[r2SCAN+rVV10] α-AlF3(01-12) with one added AlF3 unit, reaction Al* + 3 F* → AlF3(g) at the added Al atom (originally bonded to 5 F), 1.92 nm² cell (remark: not checked against measurements): energy change on desorption of the etch product = 3.51 eV
[HSE06-D3(BJ)//r2SCAN+rVV10] β-phase ZrF4(-111), reaction Zr(TMEDA)* + 4 F* → Zr vacancy + ZrF4(TMEDA)(g) (TMEDA = tetramethylethylenediamine) at a top Zr atom (originally bonded to 6 F), simulation cell with a 1.80 nm² cross-section parallel to the surface (remark: not checked against measurements): energy change on desorption of the etch product = 2.18 eV
[ωB97M-V//r2SCAN+rVV10] bare α-Al2O3(0001), reaction AlCl3(py)2* + 3 H* (on O) → Al vacancy holding 3 H + AlCl3(py)2(g) (py = pyridine) at a top Al atom (originally bonded to 3 O), 1.37 nm² cell (remark: not checked against measurements; a state may be metastable; crowded by its periodic images): energy change on desorption of the etch product = 2.78 eV
[ωB97M-V//r2SCAN+rVV10] bare β-Ga2O3(010), reaction Ga(acac)3* + 3 H* (on O) → Ga vacancy holding 3 H + Ga(acac)3(g) at a top Ga atom (originally bonded to 3 O), 1.37 nm² cell (remark: not checked against measurements; crowded by its periodic images; the surface is metastable, as it has a lower form): energy change on desorption of the etch product = 4.64 eV
[r2SCAN+rVV10] SnF4(001), reaction Sn(NMe2)* + 3 F* → Sn vacancy + SnF3(NMe2)(g) at a top Sn atom (originally bonded to 6 F), 1.65 nm² cell (remark: not checked against measurements): energy change on desorption of the etch product = 4.88 eV
[HSE06-D3(BJ)//r2SCAN+rVV10] a-HfF4, reaction HfI2* + 2 F* → Hf vacancy + HfF2I2(g) at a top Hf atom (originally bonded to 6 F), simulation cell with a 1.39 nm² cross-section parallel to the surface (remark: not checked against measurements; one site of one small amorphous model): energy change on desorption of the etch product = 2.78 eV
[r2SCAN+rVV10] BaF2(111), reaction Ba(acac)* + F* → Ba vacancy + BaF(acac)(g) at a top Ba atom (originally bonded to 7 F), simulation cell with a 1.48 nm² cross-section parallel to the surface (remark: not checked against measurements): energy change on desorption of the etch product = 5.47 eV
[r2SCAN+rVV10] Co(0001) with an adatom, reaction Co(PF3)* → Co(PF3)(g) at the added Co atom (originally bonded to 3 Co), 1.31 nm² cell (remark: not checked against measurements; a state may be metastable; another spin state is close in energy): energy change on desorption of the etch product = 4.12 eV